| Formula | Space group | Functional | Result |
|---|---|---|---|
| Cu3Au-type Pt3In | - | DFT-PBEsol | density of states within about 0.2 eV of the Fermi energy 0.750 states/eV per atom; average Fermi velocity 3.922 10⁵ m/s; Voigt–Reuss–Hill shear modulus 76.34 GPa; aggregate Young's modulus Y (VRH) 206.1 GPa; single-crystal elastic constant C11 299.7 GPa; single-crystal elastic constant C12 193.3 GPa |
| hexagonal AlVS4 | P-6m2 | PBE+D3(BJ) | density of states within about 0.2 eV of the Fermi energy 0.650 states/eV per atom; spin polarisation in the vicinity of the Fermi level -35.32 %; maximum site-projected spin moment 0.724 μB |